First-principles data

When the etch step (*Si)(*SiH)2SiH + HF(g) + NH3(g) → (*Si)(*SiH)2SiF + H2(g) + NH3(g) (HF replacing H, with NH3 as the proton's relay) on Si(110):H (1 H per top Si) (1.25 nm² cell) is calculated with r²SCAN+rVV10, the change in the cell's outward dipole (at the transition state, from the surface before the step) is 0.84 e Å, the Hirshfeld charge of the reacting Si atom (at the transition state) is 0.13 e, the Hirshfeld charge of the reacting F atom (at the transition state) is -0.22 e, the Hirshfeld charge of the reacting N atom (at the transition state) is -0.08 e and the change in the cell's outward dipole (after the step, with any gaseous product gone, from the surface before the step) is -0.10 e Å.